Calculated properties

formula	space group	case	theory	remark	result
wurtzite Al0.67Sc0.33N with Ga on 8.33% of the cation sites	-	(0001) film at 0% biaxial strain, one quasi-random Al28Sc16Ga4N48 cell, uniform polarization reversal through the layered hexagonal structure	PBEsol	-	spontaneous polarization (half the charge switched along c) 110.0 μC/cm²
amorphous InGaZnO4 (a-InGaZnO4)	-	O atom (bonded to 2 In and 1 Ga; to 2 In and 2 Ga without the defect; 3.50 Å from the defect) at interstitial H (charge +1; as a hydroxyl; nearest metals Zn at 2.3 Å, Zn at 2.4 Å, Zn at 2.5 Å, In at 2.5 Å and In at 2.7 Å)	HSE06 on r²SCAN geometries	such values missed their lab check; a learned potential made the glass	quadrupole coupling C_Q of ¹⁷O 3.60 MHz
(2×1)-reconstructed Si(100) surface with each dimer atom capped by one H	-	surface Si atom (bonded to H and 2 Si, and to Ga of the adsorbate; 0.1 Å above the adsorbate-free surface's top heavy atom) beside reacted GaCl3 (inserted into a surface Si-Si bond), coverage 0.85 per nm²	r²SCAN+rVV10	other products may be lower	bond length Si-H 1.50 Å; bond length Si-Si 2.35 Å; bond length Si-Ga (to the adsorbate) 2.37 Å
α-cristobalite SiO2(101) with 4.9 Q³ silanols/nm²	-	intact adsorbed Ga(NMe2)3, coverage 0.61 per nm²	r²SCAN on r²SCAN+rVV10 geometries	at best metastable, as a reacted form is lower	shift of the vacuum level by the adsorbate (relative to the adsorbate-free surface) -0.69 eV
layered hexagonal phase of Al0.83Sc0.17N with an indium cation fraction of 4.17%, constrained to stay flat	-	stress-free, one quasi-random Al38Sc8In2N48 cell	r²SCAN+rVV10	-	mean Bader charge of Al 2.52 e; mean Bader charge of In 1.66 e; mean Bader charge of Sc 1.88 e; mean Bader charge of N -2.38 e
TiN(111), with a full layer of O in the places of the next N, after adsorbing 12.9 Cl per nm²	-	removal of one surface atom as TiCl4(g), 0.93 nm² cell	r²SCAN+rVV10	not checked against measurements; a rebuilt layer, which a real surface needn't reach; an upper bound	removal energy (at the easiest site found, with any ligands taken from the surface) 0.71 eV
wurtzite AlN with 8.33% Y on the cation sublattice, the Y atoms occupying only every other basal plane	-	stress-free, Al44Y4N48 cell	LDA	the same calculation in r2SCAN+rVV10 missed its lab check	optical permittivity perpendicular to c 4.79; optical permittivity along c 4.91
wurtzite AlN with Gd on 8.33% of the cation sites	-	(0001) film at 0% biaxial strain, one quasi-random Al44Gd4N48 cell, uniform polarization reversal through the layered hexagonal structure	HSE06 on r²SCAN+rVV10 geometries	4f levels left out	calculated band gap (at the transition state) 3.60 eV
(Ga, Ta) co-doped monoclinic Hf0.5Zr0.5O2 (P21/c) with 3.12% Ga and 3.12% Ta on the cation sites	-	stress-free, one quasi-random Hf15Zr15GaTaO64 cell	r²SCAN+rVV10	-	mean static permittivity (at fixed strain) 18.9; lowest principal static permittivity (at fixed strain) 15.5; middle principal static permittivity (at fixed strain) 19.7; highest principal static permittivity (at fixed strain) 21.4
gas-phase ion-pair formation e⁻ + SnMe2(OMe) → SnMe2⁺ + OCH3⁻ + e⁻	-	-	B2GP-PLYP-D3(BJ)//ωB97X-D3(BJ)	not checked against measurements	thermochemical threshold energy at 0 K 8.40 eV
alpha-aluminium oxide	R-3c	P at the O position, net spin 0 μB at charge +3 and 1 μB at charge +2, in a metastable form at charge +3	HISS	it has rearranged away from the named sites; one charge is never the lowest (negative U); this method missed its lab check	transition level above valence band (+3/+2) 3.88 eV; transition level below conduction band (+3/+2) 5.56 eV
surface reaction CH3NC(CH3)(O)NCH3(ads) → Me-amd(ads) + O(ads) on Ru(10-11)	-	Me-amd: N,N'-dimethylacetamidinate	rev-vdW-DF2	-	C-O distance in the transition state (breaking bond) 1.77 Å; magnitude of the transition state's imaginary frequency (rigid slab) 490 cm-1; net Bader charge on the adsorbate in the transition state -1.15 e; zero-point correction to the forward barrier -0.05 eV